First-principles data

Task: estimate the DFT-PBE result for wurtzite ZnS [P63mc] (-1.5% uniaxial strain along [1-100]).
Answer: average lateral strain 0.423 %

Q: What does DFT-PBEsol give for MgZnO2 [P4/mmm, tetragonal] (-3% uniaxial strain along [110])?
A: The average lateral strain is 1.014 %.

Task: estimate the DFT-PBE result for ZrNbO4 [P4/mmm] (+2.4% uniaxial strain along [001]).
Answer: average lateral strain -0.463 %

Task: estimate the DFT-PBEsol result for NaInSe2 [R-3m, rhombohedral] (-1.2% uniaxial strain along [1-100]).
Answer: average lateral strain 0.333 %

Q: What does DFT-PBEsol give for NiCu8Sb3 [I-4m2, tetragonal] (-0.5% uniaxial strain along [001])?
A: The average lateral strain is 0.184 %.

Task: estimate the DFT-PBE result for PbSi7C8 [P3m1, trigonal] (-3% uniaxial strain along [0001]).
Answer: average lateral strain 0.372 %

Task: estimate the DFT-PBE result for In3GaP4 [R3m, rhombohedral] (+2% uniaxial strain along [0001]).
Answer: average lateral strain -0.398 %

Task: estimate the DFT (r2SCAN) result for BiO2 [P42/mnm, tetragonal] (+1.2% uniaxial strain along [001]).
Answer: average lateral strain -0.466 %